{"formula": "hexagonal boron nitride", "case": "Al_B, total magnetization (μB): 0 for q = 0, 1 for q = -1", "xc": "HISS", "remark": "one charge is never the lowest (negative U); such values missed their lab check", "relaxation energy in charge state 0, from the equilibrium geometry of charge state -1 [eV]": 2.12}
{"formula": "an extra Zr atom in amorphous InGaZnO4", "case": "charge +4, Fermi level at mid-gap, mean over cells' lowest sites", "xc": "DD-PBE0 on r²SCAN geometries", "remark": "not checked against measurements; a learned potential made the glass", "solution energy relative to an isolated Zr atom [eV]": -15.50}
{"formula": "hydroxylated β-Ga2O3(010), with 5.8 terminal OH and 5.8 bridging OH per nm²", "case": "band of the Ga-O stretch of OH bonded to Ga (mixed with the antisymmetric Ga-O stretch of OH bonded to two Ga; the 3rd highest in wavenumber of 3 such; 2 modes per cell), 1.4 nm² cell", "xc": "DFT-PBEsol", "remark": "such values missed their lab check in r2SCAN+rVV10", "mean harmonic wavenumber weighted by IR intensity [cm^-1]": 458}
{"formula": "a-InGaZnO (In:Ga:Zn = 3:1:1)", "case": "O atom (bonded to 2 In, 1 Ga and 1 Zn at 1.91 to 2.29 Å), defect-free, melt-quenched sample 7", "xc": "DFT-r2SCAN", "remark": "such values missed their lab check; a learned potential made the glass", "C_Q (e²qQ/h) of ¹⁷O [MHz]": 3.37, "quadrupolar asymmetry parameter ηQ": 0.68}